First-principles data

Compound	Case	Theory	Remark	Mean ICOHP of the intact back bonds to Si before the modification (surface Si bonded to 1 H of the added atoms) [eV]	Mean ICOHP of the intact back bonds to Si after the modification (surface Si bonded to 1 H of the added atoms) [eV]
Si(100)-(2×1), with one H on each dimer atom, after adsorbing 2.5 HCl per nm²	1.18 nm² cell	r2SCAN+rVV10	a rebuilt layer, which a real surface needn't reach; from a provisional projection	-5.46	-5.57